Simulation summary

rhombohedral SrSiO3 in R-3c was studied in r²SCAN, where its energy separation between the two highest valence bands equals 0.00 eV.

orthorhombic Ba3SiO in Imma was studied in r²SCAN+rVV10, where its energy separation between the two highest valence bands equals 0.05 eV.

Within r²SCAN+rVV10, C36H26Cl2N2O8 in P-1 is found to have an energy separation between the two highest valence bands of 0.53 eV.

Within r²SCAN, tetragonal Li2SrSnO4 in I-42m is found to have an energy separation between the two highest valence bands of 0.00 eV.

Within r²SCAN+rVV10, monoclinic Sr4BiSe2I in P2/m is found to have an energy separation between the two highest valence bands of 0.58 eV.

Within r²SCAN+rVV10, C11H12N4O3S in P-1 is found to have an energy separation between the two highest valence bands of 0.27 eV.

Within r²SCAN+rVV10, Cs2YbIBrCl2 in I4mm is found to have an energy separation between the two highest valence bands of 0.00 eV.

Within r²SCAN, rhombohedral Y2ZnTiO6 in R3 is found to have an energy separation between the two highest valence bands of 0.10 eV.

Within r²SCAN+rVV10, tetragonal CdAs2 in P41212 is found to have an energy separation between the two highest valence bands of 0.00 eV.

orthorhombic SrSn2S4 in Pnma was studied in r²SCAN+rVV10, where its energy separation between the two highest valence bands equals 0.00 eV.

trigonal TlPbScCl6 in P-31c was studied in r²SCAN+rVV10, where its energy separation between the two highest valence bands equals 0.00 eV.

cubic TiIrZnGa in F-43m was studied in r²SCAN, where its energy separation between the two highest valence bands equals 0.00 eV.

Within r²SCAN+rVV10, monoclinic Fr2Tl3Cl5 in C2/m is found to have an energy separation between the two highest valence bands of 0.20 eV.

Within r²SCAN, monoclinic La2AuS4 in P21/c is found to have an energy separation between the two highest valence bands of 0.00 eV.

monoclinic Ag2SiTe3 in P21/c was studied in r²SCAN+rVV10, where its energy separation between the two highest valence bands equals 0.00 eV.

triclinic C44H22F4N4 in P-1 was studied in r²SCAN+rVV10, where its energy separation between the two highest valence bands equals 0.03 eV.

Within r²SCAN, monoclinic Na2ZnO2 in P21/c is found to have an energy separation between the two highest valence bands of 0.00 eV.

wadeite-type K2TiSi3O9 was studied in r²SCAN, where its energy separation between the two highest valence bands equals 0.00 eV.

trigonal CsK2Sb2Br9 in P-3m1 was studied in r²SCAN+rVV10, where its energy separation between the two highest valence bands equals 1.40 eV.

Within r²SCAN+rVV10, YScH2Cl4 in P-6m2 is found to have an energy separation between the two highest valence bands of 0.55 eV.

Within r²SCAN+rVV10, rhombohedral Na3Dy3SnSe8 in R-3m is found to have an energy separation between the two highest valence bands of 0.00 eV.

Within r²SCAN+rVV10, monoclinic C5H6N4OS in C2/c is found to have an energy separation between the two highest valence bands of 0.00 eV.

Within r²SCAN, MgGa2GeO6 in C2/c is found to have an energy separation between the two highest valence bands of 0.06 eV.

Within r²SCAN, orthorhombic KLiMoO4·H2O in Pbca is found to have an energy separation between the two highest valence bands of 0.00 eV.